Calculated properties

Cu (copper) (Fm-3m), (111) cleavage through a layer of substitutional Pd on Cu sites, Pd coverage 4.52 atoms nm⁻² or 1 per 4 primitive 1×1 cells, no net cell charge, cleavage through a 2.06 Å interlayer gap; r2SCAN meta-GGA (remark: not checked against measurements); change in the rigid work of separation per Pd atom (from the pure crystal's) -0.13 eV; peak traction (in rigid separation) 21.7 GPa; relative change in the peak traction (from the pure crystal's) -2.5 %